Crystal, Space group, System, Functional, Remark, Result
NbOBrI, No. 5, "sheet, 1L", MACE-MPA-0+D3(BJ) (machine-learned potential), -, cleavage energy Ecl 0.25 J/m^2
FeLiSSe, No. 156, -, DFT (LDA), without LO-TO splitting, highest-frequency Γ mode without LO–TO splitting 459 cm⁻¹